formula, symmetry, system, theory, remark, result
Ti5O9, P-1, -, r2SCAN+rVV10, -, density of states within about 0.4 eV of the Fermi energy 0.425 states/eV per atom; spin polarisation in the vicinity of the Fermi level 59.31 %; maximum site-projected spin moment 0.458 μB
Mg4Au3Ge, "P4/mmm, no. 123", "neutral Au vacancy (V_Au) (next to 6 Au and 8 Mg), supercell size: 32 atoms", r2SCAN, doubtful, density of states within about 0.4 eV of the Fermi energy 0.253 states/eV per atom